Computed values

crystal, system, theory, remark, result
unsupported (100) nanosheet comprising 2 cationic layers of orthorhombic Pca21-HfO2, "polar axis c, with 2 H2O taken up on each face per 25 Å² cell", HSE06 on r2SCAN+rVV10 geometries, not checked against measurements; sensitive to the arrangement of H; the k-mesh can miss a band edge, IP (average of both sides) 7.09 eV; E_vac − E_CBM averaged over both faces 0.89 eV; theoretical VBM–CBM gap (counting any surface states) 6.20 eV
unsupported (111) nanosheet comprising 5 cationic layers of orthorhombic Pca21-ZrO2, "polar axis c, with 3 HCl taken up on each face per 46 Å² cell", one-shot HSE06 on r2SCAN+rVV10 orbitals and geometries, not checked against measurements; it may have no barrier to the lower form; sensitive to the arrangement of H; only metastable; the k-mesh can miss a band edge, ionisation energy of the positively polarised face 6.65 eV; IP (P⁻ surface) 8.65 eV; depth of the conduction band minimum below the vacuum level of the positive polar face 3.13 eV; EA of the negatively polarized surface 5.14 eV; theoretical VBM–CBM gap (counting any surface states) 3.52 eV
a free-standing (10-10) film of 6 cation layers cut from wurtzite (P63mc) ZnO, "2×1 cell, with 1 × (O replaced by 2 Cl) on each face per 34 Å² cell", one-shot HSE06 on r2SCAN+rVV10 orbitals and geometries, this method missed its lab check; the k-mesh can miss a band edge, ionization energy from the bulk VBM averaged over both surfaces 8.21 eV
unsupported (111) nanosheet comprising 4 cationic layers of orthorhombic Pca21-Hf0.5Zr0.5O2, "polar axis c, Hf and Zr in alternate planes, with 4 H2O taken up on each face and 1 × (H⁺ taken off on the positive face and H⁺ added on the negative face) per 45 Å² cell", one-shot HSE06 on r2SCAN+rVV10 orbitals and geometries, this method missed its lab check; some molecules are loosely bound and turn easily; sensitive to the arrangement of H; the k-mesh can miss a band edge, bulk-based ionization potential (IP) of the positive polar face 6.68 eV; ionization energy from the bulk VBM at the negative polar surface 6.07 eV
unsupported (101) slab of rutile TiO2 (space group P42/mnm) containing 6 cation layers, "in-plane lattice relaxed, with areas as cut, bare", one-shot HSE06 on r2SCAN+rVV10 orbitals and geometries, this method missed its lab check; the k-mesh can miss a band edge, ionization energy from the bulk VBM averaged over both surfaces 7.58 eV